| crystal | symmetry | method | formation energy from the elements [eV per atom] |
|---|---|---|---|
| CdNi3P | Pm-3m | MACE-MPA-0 (machine-learned potential) | -0.12 |
| PdNa2H2 | I4/mmm | r2SCAN | -0.32 |